crystal  symmetry  functional  result
Ni2ScYB2C2  P4mm, #99  r2SCAN  dNN(B–C) 1.48 Å; dNN(Ni–B) 2.05 Å; dNN(Sc–C) 2.27 Å; dNN(Y–C) 2.38 Å
C14H17ClN2O3  P-1, #2  r2SCAN+rVV10  dNN(C–Cl) 1.78 Å
Pd3Bi2Se2  I213  r2SCAN  dNN(Pd–Se) 2.45 Å; dNN(Pd–Bi) 2.84 Å
Au8Mg2Sc  C2/m, #12  r2SCAN  dNN(Mg–Au) 2.79 Å; closest Au–Au contact distance 2.85 Å; dNN(Sc–Au) 2.88 Å
HfNiTe  Cmcm, #63  r2SCAN+rVV10  closest Ni–Ni contact distance 2.38 Å; dNN(Ni–Te) 2.51 Å; dNN(Ni–Hf) 2.65 Å
BaAuIn2  Cmcm  r2SCAN  dNN(Au–In) 2.84 Å; dNN(Ba–Au) 3.48 Å
TbInO3  P63cm  r2SCAN  dNN(In–O) 2.08 Å; dNN(Tb–O) 2.29 Å
Al3Cu2PdZrHf2  Amm2, #38  r2SCAN  dNN(Cu–Al) 2.49 Å; dNN(Pd–Al) 2.58 Å; dNN(Hf–Pd) 2.76 Å; dNN(Zr–Pd) 2.79 Å
Al4Ag3Ba2Ge  P-4m2, #115  r2SCAN  dNN(Ag–Al) 2.69 Å; dNN(Al–Ge) 2.69 Å; dNN(Ba–Al) 3.51 Å
CuPd6Mn  Fm-3m, #225  r2SCAN  dNN(Mn–Pd) 2.74 Å; dNN(Pd–Cu) 2.74 Å
ZnCa2Ba2  I4/mmm, #139  r2SCAN  dNN(Ba–Zn) 3.48 Å; closest Ca–Ca contact distance 3.93 Å
Li3Tb2SbS6  C2/m  r2SCAN  dNN(Li–S) 2.66 Å; dNN(Sb–S) 2.74 Å; dNN(Tb–S) 2.74 Å
Ga2Pd8As  C2/m, #12  r2SCAN  dNN(Pd–Ga) 2.45 Å; dNN(Pd–As) 2.46 Å
Cr2Na3P3S12  P21/c, #14  r2SCAN  dNN(P–S) 1.98 Å; dNN(Cr–S) 2.38 Å; dNN(Na–S) 2.87 Å
Zr4NSe5  C2/m, #12  r2SCAN  dNN(Zr–N) 2.28 Å; dNN(Zr–Se) 2.64 Å
Cu3Ni2La  P6/mmm, #191  r2SCAN  dNN(Ni–Cu) 2.49 Å; dNN(La–Ni) 2.89 Å
YAuO3  Pbcm  r2SCAN  dNN(Au–O) 1.98 Å; dNN(Y–O) 2.29 Å
Pt6TaY  P4/mmm, #123  r2SCAN  closest Pt–Pt contact distance 2.77 Å; dNN(Ta–Pt) 2.77 Å; dNN(Y–Pt) 2.85 Å
Sc5BiSb4  Immm  r2SCAN+rVV10  dNN(Sc–Sb) 2.92 Å; dNN(Sc–Bi) 2.94 Å
V13Fe3  Amm2  r2SCAN  dNN(V–Fe) 2.50 Å; closest V–V contact distance 2.52 Å
TmSrRbBr6  P-31c, #163  r2SCAN+rVV10  dNN(Tm–Br) 2.76 Å; dNN(Sr–Br) 3.03 Å; dNN(Rb–Br) 3.37 Å
Ca2CoVO6  P21/m  r2SCAN+U  dNN(V–O) 1.86 Å; dNN(Co–O) 1.89 Å; dNN(Ca–O) 2.34 Å
KCsGeBr4  I4mm, #107  r2SCAN+rVV10  dNN(Ge–Br) 2.65 Å; dNN(K–Br) 3.28 Å; dNN(Cs–Br) 3.46 Å
AlMn2Sc  P4mm, #99  r2SCAN  closest Mn–Mn contact distance 2.60 Å; dNN(Mn–Al) 2.70 Å; dNN(Sc–Mn) 2.90 Å